formula, symmetry, system, functional, result
RbCdInI6, P312, -, SevenNet-l3i5 (machine-learned potential), wavenumber of the lowest-lying optical phonon at the Brillouin zone centre (negative if imaginary) 23.36 cm-1
Nb2Pt3, Immm, -, PBEsol, wavenumber of the lowest-lying optical phonon at the Brillouin zone centre (negative if imaginary) 85.68 cm-1
ZnYPS, R-3m, -, rVV10, wavenumber of the lowest-lying optical phonon at the Brillouin zone centre (negative if imaginary) 40.44 cm-1
Ca2AgO6I, R3, +1.5% uniaxial strain along [1-100], PBEsol, wavenumber of the lowest-lying optical phonon at the Brillouin zone centre (negative if imaginary) 57.54 cm-1; ε∞ (isotropic average) 3.943; directionally averaged long-wavelength refractive index 1.986
AgKO2, Pmmm, -, vdW-DF-C09, wavenumber of the lowest-lying optical phonon at the Brillouin zone centre (negative if imaginary) 105.6 cm-1
RbLi2SbBr6, R-3, -1.6% biaxial strain in the (0001) plane, HSE06, wavenumber of the lowest-lying optical phonon at the Brillouin zone centre (negative if imaginary) 38.01 cm-1
orthorhombic AgCNS, -, -3% equibiaxial strain in (001), r2SCAN, wavenumber of the lowest-lying optical phonon at the Brillouin zone centre (negative if imaginary) 10.18 cm-1; ε∞ (isotropic average) 3.711; directionally averaged long-wavelength refractive index 1.926
VTaGe2Si2, Amm2, -, PBEsol, wavenumber of the lowest-lying optical phonon at the Brillouin zone centre (negative if imaginary) 121.7 cm-1; electron-phonon coupling strength λ 0.253; electron MFP at 300 K 11.48 nm
InAlAsSb, P2221, -, PBEsol, wavenumber of the lowest-lying optical phonon at the Brillouin zone centre (negative if imaginary) 39.86 cm-1
CdAt2, R-3m, under 0.5 GPa pressure, optB88-vdW, wavenumber of the lowest-lying optical phonon at the Brillouin zone centre (negative if imaginary) 38.25 cm-1
ordered PtS0.5Se1.5, P-3m1, -, rVV10, wavenumber of the lowest-lying optical phonon at the Brillouin zone centre (negative if imaginary) 92.79 cm-1
ZrPtGa, P63/mmc, -, HSE06, wavenumber of the lowest-lying optical phonon at the Brillouin zone centre (negative if imaginary) 55.91 cm-1
W3Ta2Ti, Amm2, -, PBEsol, wavenumber of the lowest-lying optical phonon at the Brillouin zone centre (negative if imaginary) 114.1 cm-1; electron-phonon coupling strength λ 0.530; electron MFP at 300 K 6.043 nm
strontium orthogermanate (Sr2GeO4), Ama2, -2% equibiaxial strain in (010), PBEsol, wavenumber of the lowest-lying optical phonon at the Brillouin zone centre (negative if imaginary) 84.36 cm-1; ε∞ (isotropic average) 3.462; directionally averaged long-wavelength refractive index 1.861
SnGe2SiO8, P-4, -, r2SCAN, wavenumber of the lowest-lying optical phonon at the Brillouin zone centre (negative if imaginary) 32.01 cm-1; ε∞ (isotropic average) 2.567; directionally averaged long-wavelength refractive index 1.602; birefringence (ne − no) 0.034
NaYLuF7, Amm2, -, PET-MAD-S 1.6+D3(BJ) (machine-learned potential), wavenumber of the lowest-lying optical phonon at the Brillouin zone centre (negative if imaginary) -101.2 cm-1